At the DFT (PBEsol) level, Mg4 S1 Se2 Sn1 Te2 [Pm] shows a mean atomic volume of 23.1 Å3/atom.
According to DFT (PBEsol), the (010) face of Ag1 S2 Sb1 [P2/c] (11.4 Å thick film) has a conduction band minimum below the vacuum level of 3.91 eV.